Simulation summary

With ωB97M(2)//PBE0-D3(BJ), we obtain for the gas-phase reaction InCl2(NHEt) → InHCl2 + HN=CHMe (remark: not checked against measurements) an enthalpy of activation at 298 K (one step) of 148.1 kJ/mol.